Computed values

Ga2Zn3Ag3 (space group C2/m, no. 12) by r²SCAN => mean Bader atomic volume of silver 18.2 Å^3, mean Bader atomic volume of zinc 13.7 Å^3, mean Bader atomic volume of gallium 16.7 Å^3
IrSrSbO6 (space group P-31c, no. 163) by r²SCAN => average net Bader charge per Sr atom 1.72 e, average net Bader charge per Ir atom 2.07 e, average net Bader charge per Sb atom 2.99 e, average net Bader charge per O atom -1.13 e
GaAu4Cu5 (space group P-1, no. 2) by r²SCAN => distance between the nearest gold and gallium atoms 2.62 Å, distance between the nearest copper and gold atoms 2.64 Å, closest Cu–Cu contact distance 2.64 Å
Na4B2O5 (space group C2/c, no. 15) by r2SCAN + spin-orbit coupling => Eg (r2SCAN+SOC) 4.55 eV